When trigonal In<sub>2</sub>Al<sub>2</sub>PAs<sub>3</sub> (space group P3m1) ((10-10) plane strained biaxially by +2.4%) is calculated with HSE06 (remark: without LO-TO splitting), the highest zone-center phonon frequency is 408 cm⁻¹.
We ran HSE06 on orthorhombic TiMoSiGe (space group Pmm2) and found that its calculated band gap is 0.00 eV.